Computed values

## Pd-Hg compound Pd3Hg in Pm-3m, cubic
PBEsol results
bulk modulus B0: 175 GPa